When orthorhombic Ca3Mn2O7 in Cmc21, no. 36 is calculated with r2SCAN+U, the Gibbs free energy of OH adsorption is 0.94 eV, the overpotential for water oxidation to O₂ is 0.90 V, the free energy change from *OH to *O is 2.13 eV and the absolute deviation of the OH* → O* reaction free energy from 1.6 eV is 0.53 eV.